Calculated properties

| Formula | Space group | Functional | Average volume per atom [Å³/atom] |
|---|---|---|---|
| TaVRh | P4mm | r2SCAN meta-GGA | 14.9 |
| Pd3Pt2Au | P4/mmm, No. 123 | r2SCAN meta-GGA | 15.4 |
| In5SnBi2 | Pbam, No. 55 | r²SCAN+rVV10 | 27.7 |
| Ca2MnRuO6 | P21/m | r²SCAN+U | 11.2 |
| K3NaZn2Ge2 | Pm, No. 6 | r2SCAN meta-GGA | 29.2 |
| YCu4Ge2 | Cmmm, No. 65 | r2SCAN meta-GGA | 15.3 |
| Ni17O4(AsO6)2(AsO4)4 | P2/m, No. 10 | r²SCAN+U | 10.3 |
| Y2Sc5Ni3 | Cmc21 | r2SCAN meta-GGA | 21.4 |
| GeH3SCl3 | Cm | r²SCAN+rVV10 | 19.6 |
| CuMg2GaS4 | I-42m | r2SCAN meta-GGA | 20.6 |
| Fr2RbAt3 | P-3m1, No. 164 | r²SCAN+rVV10 | 59.4 |
| RbRhIO6 | P312 | r2SCAN meta-GGA | 16.5 |
| Y2Ni3AlSi4 | P-4m2, No. 115 | r2SCAN meta-GGA | 15.2 |
| Y2ZrPd5Al2 | P4/mbm, No. 127 | r2SCAN meta-GGA | 18.4 |
| TlAg2TcCl8 | P-1 | r²SCAN+rVV10 | 24.1 |
| C10H13ClN4O | Cc, No. 9 | r²SCAN+rVV10 | 8.9 |
| Ca3Ag2Zn4 | C2/m | r2SCAN meta-GGA | 22.2 |
| GeN4H10F6 | P2_1/c, No. 14 | r²SCAN+rVV10 | 7.7 |
| KPdF4 | Cmcm, No. 63 | r2SCAN meta-GGA | 16.0 |
| TiTaInC | P-6m2, No. 187 | r2SCAN meta-GGA | 15.2 |
| Sr3In2 | C2/c, No. 15 | r2SCAN meta-GGA | 37.0 |
| C12H8ClNO2S2 | P-1 | r²SCAN+rVV10 | 11.2 |
| Sc4NiGa12 | Im-3m | r2SCAN meta-GGA | 16.5 |
| La3Pd2Pt2Ge4 | Immm | r2SCAN meta-GGA | 21.4 |